orthorhombic W$_3$Sc$_2$O$_{12}$ (Pbcn), vanadium-on-Sc substitution, Δμ at the growth limit of lowest defect ΔH$_f$ by r2SCAN with HSE06 band edges -> formation energy for E$_F$ in the middle of the band gap 0.45 eV
orthorhombic Hg$_2$MgS$_3$ (Cmc2$_1$), Fe-on-Mg substitution (FeMg), Δμ at the growth limit of lowest defect ΔH$_f$ by r2SCAN+rVV10 with HSE06 band edges (remark: further charges may be stable) -> formation energy for E$_F$ in the middle of the band gap -0.15 eV
LaMg3Bi3 (R-3), La vacancy, in the growth that favours it most by r2SCAN+rVV10 with HSE06 band edges -> formation energy for E$_F$ in the middle of the band gap 0.88 eV
hexagonal CdTe, Ag-on-Cd substitution (AgCd), Δμ at the growth limit of lowest defect ΔH$_f$ by r2SCAN+rVV10 with HSE06 band edges -> formation energy for E$_F$ in the middle of the band gap 0.26 eV
tetragonal CuBaSF (P4/nmm), Pm-on-Cu substitution (PmCu), Δμ at the growth limit of lowest defect ΔH$_f$ by r2SCAN with HSE06 band edges (remark: further charges may be stable) -> formation energy for E$_F$ in the middle of the band gap 4.86 eV
Na2PtH6 (Fm-3m), interstitial H, in equilibrium with the phases into which the crystal would decompose by r2SCAN with HSE06 band edges -> formation energy for E$_F$ in the middle of the band gap 1.21 eV
monoclinic ordered SiSe$_{1.5}$S$_{0.5}$ (Cm), Al-on-Si substitution (AlSi), Δμ at the growth limit of lowest defect ΔH$_f$ by r2SCAN+rVV10 with HSE06 band edges (remark: further charges may be stable) -> formation energy for E$_F$ in the middle of the band gap 0.28 eV
beta-Li3TaO4 (C2/c), N on O's site, site 8f at 0.17 0.38 0.86, in the growth that favours it most by r2SCAN with HSE06 band edges -> formation energy for E$_F$ in the middle of the band gap 1.31 eV
monoclinic In$_2$MoO$_{10}$Te$_2$ (P2$_1$/c), F-on-O substitution (FO), 4e position (0.08, 0.05, 0.33), grown under conditions most conducive to this defect by r2SCAN+rVV10 with HSE06 band edges -> formation energy for E$_F$ in the middle of the band gap 0.32 eV
cubic Na$_3$AsS$_3$ (P2$_1$3), N-on-S substitution (NS), Δμ at the growth limit of lowest defect ΔH$_f$ by r2SCAN with HSE06 band edges -> formation energy for E$_F$ in the middle of the band gap 2.71 eV
Cu2InBSe4 (I-4), Se on In's site, in the growth that favours it most by r2SCAN with HSE06 band edges -> formation energy for E$_F$ in the middle of the band gap 1.43 eV
tetragonal ordered Cd$_{0.75}$Zn$_{0.25}$Te (I$\bar{4}$2m), F-on-Te substitution (FTe), Δμ at the growth limit of lowest defect ΔH$_f$ by r2SCAN+rVV10 with HSE06 band edges -> formation energy for E$_F$ in the middle of the band gap 1.56 eV
orthorhombic SnSr$_2$ (Pnma), Sr vacancy (VSr), Wyckoff 4c, x = 0.02, y = 0.25, z = 0.18, in the chemical potential limit that most favors the defect by r2SCAN with HSE06 band edges -> formation energy for E$_F$ in the middle of the band gap 1.38 eV
tetragonal GaAg$_2$BSe$_4$ (I$\bar{4}$), Si-on-B substitution (SiB), Δμ at the growth limit of lowest defect ΔH$_f$ by r2SCAN with HSE06 band edges (remark: further charges may be stable) -> formation energy for E$_F$ in the middle of the band gap 1.01 eV
ScSbSe3 (P21/m), Ni on Sc's site, in the growth that favours it most by r2SCAN+rVV10 with HSE06 band edges (remark: further charges may be stable) -> formation energy for E$_F$ in the middle of the band gap 0.09 eV
tetragonal Ga$_2$SiS (I$\bar{4}$2d), Si self-interstitial (Si$_{i}$), Δμ at the growth limit of lowest defect ΔH$_f$ by r2SCAN with HSE06 band edges -> formation energy for E$_F$ in the middle of the band gap 3.05 eV